DFT results

OH-terminated α-cristobalite SiO2(101) with 4.9 single Si-OH groups per nm², band of the O-H stretch of OH bonded to Si (one mode per cell) at the reacting site after the step Hf-O-H* + ZrCl4 → Hf-O-ZrCl3* + HCl (earlier: HfCl4 binds at O-H and loses Cl as HCl, then H2O replaces the grafted group's Cl with OH, releasing HCl (three times)), A_cell = 1.6 nm² / rev-vdW-DF2 (remark: such values missed their lab check in r2SCAN+rVV10; the product may have lower forms) / ω_harm 3665 1/cm